1. Ir(111), with a quarter layer of O in fcc hollows (2×2), N atom (bonded to 3 Ir of the surface) of adsorbed atomic N, coverage 0.98 per nm²: r2SCAN+rVV10 smallest r(N–Ir) to a substrate atom 1.92 Å, longest N–Ir(surf) bond length 1.99 Å, Δz above the uppermost heavy atom of the adsorbate-free surface 0.1 Å